a-SiO$_2$ (4.1 OH/nm²), H2 adsorbed on a full inhibitor layer of butyltrihydroxysilane (bound by Si(nBu)(OH)3 + H* → SiC4H11O2* + H2O; 2.8 per nm²), cell footprint 1.45 nm², gas pressure set to 10 Pa by transition-state theory on r2SCAN+rVV10 (remark: this method missed its lab check on layers' densities and losses; one patch of a glass that a learned potential made; the slab has a lower form) => log10 of the equilibrium fractional coverage by the intact molecule, ignoring reactions (250 °C) -7.6
a-HfO$_2$ (6.7 OH/nm²), H2O adsorbed on a full inhibitor layer of 1-octanethiol (bound by OctSH + OH* → C8H17S* + H2O; 4.2 per nm²), cell footprint 1.19 nm², gas pressure set to 10 Pa by transition-state theory on rev-vdW-DF2//r2SCAN+rVV10 (remark: r2SCAN+rVV10 missed its lab check on layers' densities and losses; one patch of a glass that a learned potential made) => log10 of the equilibrium fractional coverage by the intact molecule, ignoring reactions (250 °C) -3.5
W (110), bare, MoCl5 adsorbed on a full inhibitor layer of CF3C2H4SH (bound by CF3C2H4SH → C3H4SF3* + ½ H2; 6.1 per nm²), less one molecule per cell,, cell footprint 1.48 nm², gas pressure set to 10 Pa by transition-state theory on optB88-vdW//r2SCAN+rVV10 (remark: not checked against measurements; it binds more strongly between the inhibitors; the reference layer relaxed to a lower form; with estimated vibrations) => log10 of the equilibrium fractional coverage by the intact molecule, ignoring reactions (400 °C) -9.0
clean (100)-oriented TiN surface, (dimethylamino)dimethyl(octyl)silane adsorbed, cell footprint 1.78 nm², gas pressure set to 10 Pa by transition-state theory on optB88-vdW//r2SCAN+rVV10 (remark: not checked against measurements; crowded by its periodic images) => log10 of the equilibrium fractional coverage by the intact molecule, ignoring reactions (250 °C) -0.1
Cu (111), bare, trihydrido(trimethylamine)aluminium adsorbed on a full inhibitor layer of butanethiol (bound by BuSH → C4H9S* + ½ H2; 6.1 per nm²), less one molecule per cell,, cell footprint 1.48 nm², gas pressure set to 10 Pa by transition-state theory on rev-vdW-DF2//r2SCAN+rVV10 (remark: not checked against measurements; it binds more strongly between the inhibitors; rates may be too high at low temperature; with estimated vibrations) => log10 of the equilibrium fractional coverage by the intact molecule, ignoring reactions (250 °C) -9.7
Ru(0001) with 1 ML of H in fcc hollow sites, methoxo(methyl)bis(methylcyclopentadienyl)hafnium adsorbed, cell footprint 1.01 nm², gas pressure set to 10 Pa by transition-state theory on rev-vdW-DF2//r2SCAN+rVV10 (remark: not checked against measurements; another reaction may be faster; crowded by its periodic images) => log10 of the equilibrium fractional coverage by the intact molecule, ignoring reactions (250 °C) -8.3
hydroxylated hexagonal La$_2$O$_3$(0001) slab with a surface OH concentration of 10.0 nm⁻², MoCl5 adsorbed, cell footprint 1.20 nm², gas pressure set to 10 Pa by transition-state theory on r2SCAN+rVV10 (remark: not checked against measurements; includes a rearrangement of the surface; the slab has a lower form; the surface has many forms, and lower ones may exist) => log10 of the equilibrium fractional coverage by the intact molecule, ignoring reactions (250 °C) 0.0
Al$_2$O$_3$ (amorphous, bare surface), HfCl4 adsorbed on a full inhibitor layer of aniline (bound by aniline → C6H6N* + H*; 2.7 per nm²), less one molecule per cell,, cell footprint 1.11 nm², gas pressure set to 10 Pa by transition-state theory on r2SCAN+rVV10 (remark: not checked against measurements; one patch of a glass that a learned potential made; with estimated vibrations) => log10 of the equilibrium fractional coverage by the intact molecule, ignoring reactions (250 °C) 0.0
Si(100)-(2×1), with one H on each dimer atom, carrying the product of Si-H* + MoO2Cl2 → Si-MoO2Cl* + HCl (with one of its O inserted into a bond of the surface), H2 adsorbed, cell footprint 1.18 nm², gas pressure set to 10 Pa by transition-state theory on r2SCAN+rVV10 (remark: not checked against measurements; a structure isn't fully relaxed; the precursor's own reaction is doubtful) => log10 of the equilibrium fractional coverage by the intact molecule, ignoring reactions (250 °C) -9.1
hydroxylated (0001) face of hexagonal wurtzite ZnO with OH in bridging positions at 5.6 groups per nm², tricarbonyl(trimethylenemethane)ruthenium adsorbed on a full inhibitor layer of (dimethylamino)trimethylsilane (bound by SiMe3(NMe2) + H* → SiC3H9* + C2H7N; 2.8 per nm²), cell footprint 1.44 nm², gas pressure set to 10 Pa by transition-state theory on r2SCAN+rVV10 (remark: not checked against measurements; the polar slab has an unscreened field; with estimated vibrations) => log10 of the equilibrium fractional coverage by the intact molecule, ignoring reactions (250 °C) -10.8
Mo (110), bare, Mo(CO)6 adsorbed on a full inhibitor layer of butyltrihydroxysilane (bound by Si(nBu)(OH)3 → SiC4H11O3* + ½ H2; 5.2 per nm²), less one molecule per cell,, cell footprint 1.54 nm², gas pressure set to 10 Pa by transition-state theory on r2SCAN+rVV10 (remark: not checked against measurements; the reference layer relaxed to a lower form; with estimated vibrations) => log10 of the equilibrium fractional coverage by the intact molecule, ignoring reactions (250 °C) -8.9